{"formula": "amorphous InGaZnO4 of low density (5.24 g/cm³)", "case": "Zn atom (bonded to 3 O at 1.84 to 1.90 Å), defect-free, quenched sample 4", "xc": "LAK on r2SCAN geometries", "remark": "such values missed their lab check; a learned potential made the glass", "quadrupole coupling C_Q of ⁶⁷Zn [MHz]": 55.7}